Formula & Space group & Case & Functional & Result \\
\hline
gold indium antimonide (Au$_{4}$InSb$_{3}$) & Cmmm, #65 & - & r²SCAN & density of electronic states g(E) within roughly 0.4 eV on either side of the Fermi level 0.406 states/eV per atom \\
Ti3MoCo2Ge3 & Amm2 & - & r2SCAN+rVV10 & density of electronic states g(E) within roughly 0.4 eV on either side of the Fermi level 0.565 states/eV per atom \\
NiAg11Sn4 & Pmm2 & In substituting for Sn (site 1 of 4), 1 in 8 & GGA-PBEsol & density of electronic states g(E) within roughly 0.4 eV on either side of the Fermi level 0.323 states/eV per atom \\
Al$_{2}$CuIr$_{2}$NiZr$_{2}$ & P-4m2, #115 & Hf substitutional on Zr (Hf$_{Zr}$), 25% Hf & MN12-L & density of electronic states g(E) within roughly 0.4 eV on either side of the Fermi level 0.603 states/eV per atom \\
Zr-Cr-Al compound ZrCr$_{2}$Al$_{4}$ & I4/mmm, #139 & neutral Al antisite on the Cr site (Al$_{Cr}$), 28-atom cell & HSEsol & density of electronic states g(E) within roughly 0.4 eV on either side of the Fermi level 0.452 states/eV per atom \\
strontium nickel tin silicide (Sr$_{2}$Ni$_{2}$SnSi$_{3}$) & Cm, #8 & - & r²SCAN & density of electronic states g(E) within roughly 0.4 eV on either side of the Fermi level 0.418 states/eV per atom \\
francium tantalum chloride (Fr$_{2}$TaCl$_{6}$) & Fm-3m, #225 & - & HSE & density of electronic states g(E) within roughly 0.4 eV on either side of the Fermi level 0.833 states/eV per atom \\
lanthanum platinum aluminum silicide (La$_{2}$Pt$_{4}$Al$_{3}$Si) & P-4m2, #115 & Ni substitutional on Pt (Ni$_{Pt}$) (site 1 of 3), 1 in 16 & GGA-PBEsol & density of electronic states g(E) within roughly 0.4 eV on either side of the Fermi level 0.619 states/eV per atom \\
Ir-Rh-Ni-Pt compound Ir$_{2}$Rh$_{3}$NiPt & P-1, #2 & - & vdW-DF3-opt2 & density of electronic states g(E) within roughly 0.4 eV on either side of the Fermi level 1.376 states/eV per atom \\
C$_{3}$OZr$_{4}$ & Cmmm, #65 & neutral H at an interstitial site (H$_{i}$), 32-atom cell & HISS & density of electronic states g(E) within roughly 0.4 eV on either side of the Fermi level 0.188 states/eV per atom \\
Zr-Nb-Fe compound ZrNb$_{3}$Fe$_{8}$ & R3m, #160 & - & r²SCAN & density of electronic states g(E) within roughly 0.4 eV on either side of the Fermi level 0.846 states/eV per atom; degree of spin polarisation around E$_{F}$ 24.58 %; maximum spin magnetic moment on a single atom 2.554 Bohr magnetons \\
TiAl3-type Pd$_{3}$Ta & - & Re substitutional on Pd (Re$_{Pd}$) (site 2 of 2), 16.7% Re & r²SCAN & density of electronic states g(E) within roughly 0.4 eV on either side of the Fermi level 0.768 states/eV per atom \\
calcium yttrium silicide (CaY$_{3}$Si$_{8}$) & P-4m2, #115 & - & optPBE-vdW & density of electronic states g(E) within roughly 0.4 eV on either side of the Fermi level 0.357 states/eV per atom \\
Pd-Ga-Sn compound Pd$_{9}$GaSn$_{2}$ & P4/mmm, #123 & Zn substitutional on Pd (Zn$_{Pd}$) (site 4 of 4), 11.1% Zn & r²SCAN & density of electronic states g(E) within roughly 0.4 eV on either side of the Fermi level 0.283 states/eV per atom \\
SrAl12 & I4/mmm & neutral Sr vacancy, 52-atom cell & HISS & density of electronic states g(E) within roughly 0.4 eV on either side of the Fermi level 0.342 states/eV per atom \\
CsCl-type RuTi & - & - & AM05 & density of electronic states g(E) within roughly 0.4 eV on either side of the Fermi level 0.287 states/eV per atom \\
Ir-In compound Ir$_{5}$In$_{3}$ & Cmmm, #65 & Zn substitutional on In (Zn$_{In}$) (next to 2 In and 10 Ir), 16.7% Zn & OFR2 & density of electronic states g(E) within roughly 0.4 eV on either side of the Fermi level 0.943 states/eV per atom \\
2H-TaSe2 & P63/mmc & - & optB88-vdW+U & density of electronic states g(E) within roughly 0.4 eV on either side of the Fermi level 0.686 states/eV per atom \\
Li-Ir-Sn compound LiIrSn$_{4}$ & Fmmm, #69 & - & SOGGA & density of electronic states g(E) within roughly 0.4 eV on either side of the Fermi level 0.246 states/eV per atom \\
Y4Bi3 & I-43d & neutral Bi-on-Y antisite, 28-atom cell & r²SCAN & density of electronic states g(E) within roughly 0.4 eV on either side of the Fermi level 0.804 states/eV per atom \\
calcium rhodium nitride (CaRhN) & P4/mmm, #123 & - & WC & density of electronic states g(E) within roughly 0.4 eV on either side of the Fermi level 0.423 states/eV per atom \\
SnGeSi4 & P3m1 & neutral Ge vacancy (next to 1 Ge and 3 Si), 36-atom cell & HSEsol & density of electronic states g(E) within roughly 0.4 eV on either side of the Fermi level 0.142 states/eV per atom \\
SrInB2O6 & R-3 & - & optPBE-vdW & density of electronic states g(E) within roughly 0.4 eV on either side of the Fermi level 0.468 states/eV per atom \\
palladium nickel selenide (PdNi$_{5}$Se$_{8}$) & I-4m2, #119 & neutral Ni monovacancy (V$_{Ni}$) (4-fold site), 28-atom cell & OFR2 & density of electronic states g(E) within roughly 0.4 eV on either side of the Fermi level 0.571 states/eV per atom \\
La-Ag-Sn compound La$_{4}$Ag$_{3}$Sn & I4/mmm, #139 & - & GGA-PBEsol & density of electronic states g(E) within roughly 0.4 eV on either side of the Fermi level 1.033 states/eV per atom \\
A15 V3Si & Pm-3n & - & SCAN+rVV10 & density of electronic states g(E) within roughly 0.4 eV on either side of the Fermi level 1.180 states/eV per atom \\
Fe-Ni-Ga compound Fe$_{4}$NiGa$_{2}$ & R-3m, #166 & neutral Ga monovacancy (V$_{Ga}$), 28-atom cell & r²SCAN & density of electronic states g(E) within roughly 0.4 eV on either side of the Fermi level 0.659 states/eV per atom; degree of spin polarisation around E$_{F}$ -41.97 %; total spin magnetic moment of the cell 41.41 Bohr magnetons; maximum spin magnetic moment on a single atom 2.861 Bohr magnetons \\
Sc6Si2C & Fm-3m & W substituting for Sc, 1 in 24 & r2SCAN+SOC & density of electronic states g(E) within roughly 0.4 eV on either side of the Fermi level 0.832 states/eV per atom \\
Hf-Ni-Al compound HfNiAl$_{5}$ & P4/mmm, #123 & Sc substitutional on Hf (Sc$_{Hf}$), 1 in 4 & HSE & density of electronic states g(E) within roughly 0.4 eV on either side of the Fermi level 0.282 states/eV per atom \\
strontium bismuth antimonide (Sr$_{8}$BiSb$_{5}$) & I-4, #82 & - & HSE & density of electronic states g(E) within roughly 0.4 eV on either side of the Fermi level 0.639 states/eV per atom \\
Bi$_{2}$GaHf$_{2}$TaZr$_{3}$ & Amm2, #38 & - & WC & density of electronic states g(E) within roughly 0.4 eV on either side of the Fermi level 0.646 states/eV per atom \\
In$_{7}$N$_{2}$P$_{2}$Sb$_{3}$ & R3m, #160 & neutral In monovacancy (V$_{In}$) (site 5 of 7), 42-atom cell & AM05 & density of electronic states g(E) within roughly 0.4 eV on either side of the Fermi level 0.248 states/eV per atom \\